triclinic Zn₄₄Ni₃₅Ca (#2) was studied in r2SCAN meta-GGA, where its formation energy from the elements equals -0.20 eV per atom.
Within r2SCAN+rVV10, Cu2CdSiS4 (Pnma) is found to have a formation energy from the elements of -0.61 eV per atom.
hexagonal Rh₁₅Ni₄₈Y (#187) was studied in r2SCAN meta-GGA, where its formation energy from the elements equals 0.02 eV per atom.
NaYSnO4 (Pnma) was studied in r2SCAN+rVV10, where its formation energy from the elements equals -2.66 eV per atom.
Within r2SCAN+U, monoclinic WTeO₆ (#14) is found to have a formation energy from the elements of -1.60 eV per atom.
Within r2SCAN+rVV10, Ba2La2GeSe3 (Pmma) is found to have a formation energy from the elements of -1.98 eV per atom.
tetragonal AlBiO₄ (#109) was studied in r2SCAN meta-GGA, where its formation energy from the elements equals -1.84 eV per atom.
orthorhombic AlPd₄Ni₂Si₅ (#26) was studied in r2SCAN meta-GGA, where its formation energy from the elements equals -0.53 eV per atom.
Within r2SCAN meta-GGA, Cu5Sc3In2O10 (P-1) is found to have a formation energy from the elements of -2.07 eV per atom.
rhombohedral AlH₃SiCO₃ (#148) was studied in r2SCAN+D4, where its formation energy from the elements equals -1.80 eV per atom.
trigonal IrLa₂Cl₂ (#164) was studied in r2SCAN meta-GGA, where its formation energy from the elements equals -1.82 eV per atom.
Bi2Ti5O13 (P-1) was studied in r2SCAN+rVV10, where its formation energy from the elements equals -2.91 eV per atom.
GaAlS3 (P-3m1) (no spin) was studied in r2SCAN+rVV10, where its formation energy from the elements equals -1.02 eV per atom.
Within r2SCAN meta-GGA, tetragonal Ta₈SiBSb₄H₂ (#97) is found to have a formation energy from the elements of 0.00 eV per atom.
tetragonal Nb₈Si₁₁As₅ (#99) was studied in r2SCAN meta-GGA, where its formation energy from the elements equals -0.56 eV per atom.
Within r2SCAN meta-GGA, ScMnCo (P4mm) is found to have a formation energy from the elements of -0.19 eV per atom.